Simulation summary

SiAsPO7 in P21, monoclinic
functional: DFT (PBEsol)
electron effective mass m*: 0.57 m0

Ni6CuIn3Au2 in Pmm2
functional: PET-OMat-S (machine-learned potential)
remark: doubtful: the cell and its end members may not have kept one structure
ΔE_mix vs. Pmm2 Ni6CuIn5 and Pmm2 Ni6CuAu5: -9.064 meV/atom

Ge3N4 in I-43d, cubic, neutral germanium vacancy, 28-atom cell, Ge-rich
functional: DFT (PBE)
defect formation energy: 7.50 eV

MgZnO2 in Pm
functional: DFT (PBE)
mean separation ⟨d⟩ between magnesium and its 6 closest neighbors: 2.128 Å

NaBi in P4/mmm, (110) surface, 7.2 Å film
functional: MACE-MPA-0 (machine-learned potential)
γ_surf: 0.30 J/m^2

(11-20)-oriented ZnHgO2 surface in P3m1, trigonal, 3.4 Å film
functional: DFT (PBE)
theoretical band gap: 1.90 eV

Pd2Sb2TeSe in P21
functional: revTPSS
density of states N(E) averaged over approximately EF ± 0.4 eV: 0.424 states/eV per atom

CuNiSi in F-43m, cubic
functional: DFT (PBEsol)
density of states N(E) averaged over approximately EF ± 0.2 eV: 0.482 states/eV per atom
average vF: 8.185 10⁵ m/s
isotropic shear modulus μ (Hill approximation): 19.63 GPa
E_VRH: 56.58 GPa
elastic tensor component C11: 185.2 GPa
elastic tensor component C12: 147.4 GPa

In2AlNAs2 in Imm2, (100) surface, 3.8 Å film
functional: r2SCAN meta-GGA
remark: doubtful: it includes the strain energy of another functional's geometry
γ_surf: 0.46 J/m^2

Hf5TaCN5 in P3m1, trigonal, neutral nitrogen vacancy (site 1 of 5), 36-atom cell, from the pure elements
functional: r2SCAN meta-GGA
remark: doubtful
defect formation energy: 1.99 eV

NiFeMn in P3m1, trigonal
functional: DFT-LDA
remark: doubtful: it includes the strain energy of another functional's geometry
enthalpy of formation: -0.04 eV/atom

Al2ScYO6 in R32, rhombohedral
functional: DFT (PBE)
enthalpy of formation: -3.20 eV/atom

GaInPAs in Pm, monoclinic
functional: DFT (PBEsol)
shear sound speed (polycrystalline): 2.677 km/s
Debye temperature from elastic constants: 308.1 K

IrRu3O8 in Pmmm, orthorhombic
functional: GFN1-xTB (tight binding)
bulk elastic modulus: 171 GPa

MoP2 in Cmc21, (010) surface, 11.1 Å film
functional: DFT (PBE)
vacuum work function: 4.92 eV

O1-NiO2 in P-3m1, trigonal, two-dimensional crystal, 1 layer
functional: PBE+D2
theoretical band gap: 1.18 eV

BiLi3 in Immm, orthorhombic
functional: DFT (PBEsol)
largest normal-mode wavenumber at the simulation cell's Brillouin-zone center: 382.4 cm⁻¹

Si3CGe2 in P3m1, neutral Ge-on-Si antisite (next to 3 C and 1 Ge), 24-atom cell
functional: GFN1-xTB (tight binding)
density of states N(E) averaged over approximately EF ± 0.4 eV: 0.258 states/eV per atom

(311)-oriented ThB6 surface in Pm-3m, cubic, 3.7 Å film
functional: r2SCAN meta-GGA
avg. NN distance rNN: 1.811 Å
height difference between the highest and lowest nuclei in the film: 3.347 Å
closest atom–atom distance: 1.626 Å

(100)-oriented Ni4MoW surface in C2/m, monoclinic, 7.6 Å film
functional: DFT (PBEsol)
γ_surf: 2.91 J/m^2

HfSiC2 in R3m, rhombohedral, neutral carbon antisite on the silicon site, 28-atom cell, from the pure elements
functional: MACE-MPA-0 (machine-learned potential)
defect formation energy: 4.16 eV

BaSrCuO3 in Imm2, (010) surface, 8.0 Å film
functional: DFT-LDA
EA: 2.87 eV

(11-20)-oriented ZnK4P2 surface in R-3m, rhombohedral, 11.3 Å film
functional: DFT (PBE)
EA: 2.15 eV

Sc9GaY2N12 in C2/m, monoclinic
functional: MACE-MPA-0+D3(BJ) (machine-learned potential)
isotropic shear modulus μ (Hill approximation): 144.1 GPa
E_VRH: 345.5 GPa
largest normal-mode wavenumber at the simulation cell's Brillouin-zone center: 675.2 cm⁻¹
ΔE_mix vs. Cmmm YSc3N4 and Cmmm GaSc3N4: 18.65 meV/atom
Voigt-Reuss-Hill Poisson ratio ν_VRH: 0.199
polycrystalline P-wave velocity: 8.872 km/s